{"formula": "X2-Y2SiO5", "case": "(001) in-plane biaxial strain of -1%", "xc": "DFT (r2SCAN)", "remark": "doubtful", "hole mass (harmonic mean over directions) [m_e]": 2.119}
{"formula": "SnSc2MgO6", "sg": "No. 164", "xc": "MS2", "hole mass (harmonic mean over directions) [m_e]": 1.749}